Computed values

BiSbSe2Te, Se_Te⁰ (next to 2 Bi and 4 Sb) in a sheet, 20-atom supercell
functional: LDA
height between the outermost atoms: 7.146 Å
mean outward shift of the defect site's first shell of neighbours: -0.084 Å
largest shift of a host atom: 0.138 Å